- Pb2SSe (R-3m, #166), (11-20) slab, 4.3 Å slab: PET-OMAD-S (machine-learned potential) γ_surf 0.3 J m⁻²
- TiCoSi (Pnma), (010) surface, 5.5 Å film: LDA (remark: doubtful: it includes the strain energy of another functional's geometry) γ_surf 2.9 J m⁻²
- AlBN2 (P3m1, #156), (11-20) slab, 7.1 Å slab: PBEsol γ_surf 1.2 J m⁻²
- rock-salt InAs (Fm-3m, #225), (001) slab, 11.3 Å slab: PW91 γ_surf 0.3 J m⁻² [measured: InAs (F-43m): surface energy = 0.43 J/m² (single crystal, (110) face, indentation)]
- TiNi2Al3 (P-3m1, #164), (10-10) slab, 9.7 Å slab: MEAM (force field) γ_surf 1.2 J m⁻²
- BiPd (P63/mmc, #194), (10-10) slab, 11.1 Å slab: PBEsol γ_surf 0.8 J m⁻²
- δ-WN (P-6m2, #187), (11-20) slab, 10.0 Å slab: PBE (remark: doubtful: it includes the strain energy of another functional's geometry) γ_surf 1.6 J m⁻²
- MnP-type PdGe (Pnma), (001) surface, 12.4 Å film: PET-OMat-S (machine-learned potential) γ_surf 1.0 J m⁻²
- YTaSi2 (Pmc21), (010) surface, 5.3 Å film: r²SCAN (remark: doubtful: it includes the strain energy of another functional's geometry) γ_surf 1.6 J m⁻²
- wurtzite GaP, (10-10) slab, 13.3 Å slab: PBE+D3(BJ) (remark: doubtful: it includes the strain energy of another functional's geometry) γ_surf 0.9 J m⁻² [measured: GaP (zinc-blende, F-43m): surface energy = 1.9 J/m² ((110) face)]
- Cd2NF (R-3m, #166), (11-20) slab, 5.2 Å slab: PBEsol γ_surf 1.1 J m⁻²
- NiCoB2 (P21/m), (001) surface, 16.0 Å film: r2SCAN+rVV10 (remark: doubtful: it includes the strain energy of another functional's geometry) γ_surf 2.8 J m⁻²